Computed values

Task: estimate the RPBE//rev-vdW-DF2 result for the loss of one H atom from adsorbed COOH to the Ru(101̄5) surface, leaving CO₂* and H*.
Answer: barrier height from the adsorbed reactant to the transition state 1.05 eV

Task: estimate the r²SCAN+rVV10//rev-vdW-DF2 result for decomposition of adsorbed CH₃CH to adsorbed CH₃ and adsorbed CH on the Mo(110) surface (remark: the same calculation in rev-vdW-DF2 missed its lab check).
Answer: barrier height from the adsorbed reactant to the transition state 1.01 eV